| Crystal | System | Functional | Remark | N 1s core-electron binding energy (CEBE) from the adsorbate-free substrate's vacuum level on a scale anchored to one measured line [eV] |
|---|---|---|---|---|
| α-cristobalite SiO2(101) with 4.9 single silanols per nm² | N atom (in C2H9N2Si; bonded to 2 H and N; accepting an H bond from O, donating an H bond to O) of the adsorbed product of the step O-SiMe2(NMe2)* + N2H4 → O-SiMe2(NHNH2)* + HNMe2 (earlier: SiMe2(NMe2)2 binds at O-H and loses NMe2 as HNMe2), coverage 0.61 per nm² | r²SCAN ΔSCF on r²SCAN+rVV10 geometries | its lab check passed, but had no case like this; the product may have lower forms | 405.98 |